Simulation summary

Within PBEsol, with HSE06's band energies, B4 zinc oxide (carriers: electrons) is found to have an electron mobility from full matrix elements, along the best axis of 370 cm²/(V s), an electron mobility in the basal plane, where the crystal is tetragonal, trigonal or hexagonal of 370 cm²/(V s), a weighted electron mobility, the mobility times the density-of-states mass to the power 3/2 of 43 cm²/(V s), a momentum relaxation time of electrons of 51 fs, a size of the Seebeck coefficient with 10¹⁸ electrons per cm³, by that model of 280 μV/K and an acoustic phonons' share of the electrons' resistance, to the nearest 5% of 25 %.
Within PBEsol, with HSE06's band energies, CsLuO$_2$ (space group P6$_3$/mmc) (carriers: electrons) is found to have an electron mobility from full matrix elements, along the best axis of 67 cm²/(V s), an electron mobility in the basal plane, where the crystal is tetragonal, trigonal or hexagonal of 67 cm²/(V s), an electron mobility along c, where the crystal is tetragonal, trigonal or hexagonal of 32 cm²/(V s), a weighted electron mobility, the mobility times the density-of-states mass to the power 3/2 of 67 cm²/(V s), a momentum relaxation time of electrons of 14 fs and a size of the Seebeck coefficient with 10¹⁸ electrons per cm³, by that model of 450 μV/K.